Calculated properties

We ran r²SCAN on a Zn atom (bonded to 5 O; 3.88 Å from the defect) at interstitial H (charge -1; as H on metal; nearest metals Ga at 1.5 Å, Zn at 2.5 Å, In at 2.6 Å, Zn at 2.9 Å and In at 3.3 Å) in a-InGaZnO4 (cooling rate 270 K/ps) (remark: not checked against measurements; a learned potential made the glass; usually not the lowest form at this charge; without the cell's charged background, about 0.2 eV higher per unit of positive charge; with the core hole its sign may differ) and found that its initial-state contribution to the Zn 1s binding energy shift from the average over Zn atoms in the defect-free film is -0.35 eV and its Zn 1s binding energy shift without final-state effects, relative to the same atom in the absence of the defect is -0.16 eV.
We ran r2SCAN+rVV10 on the band of the O-H stretch of weakly hydrogen-bonded OH bonded to Si (one mode per cell) at the reacting site before the step O-HfCl3* + H2S → O-HfCl2(SH)* + HCl (earlier: HfCl4 binds at O-H and loses Cl as HCl) on low-cristobalite SiO2(101) (single-silanol coverage: 4.9 nm⁻²) (1.6 nm² cell) and found that its average bond length for the stretching mode is 0.969 Å, its Cartesian IFC between the bonded atoms in the bond direction is 45.3 eV/Å² and its dHB(H···Cl) is 2.26 Å.